First-principles data

RbNaMg2P2 (P4mm), Sr substituting for Rb, 1 in 8; ωB97X (remark: doubtful: the k-mesh, or the interpolation on it, may be too coarse); computed maximum gap around the Fermi energy: 2.904 eV; net spin magnetic moment per cell: 1 Bohr magnetons; maximum local spin moment: 0.019 Bohr magnetons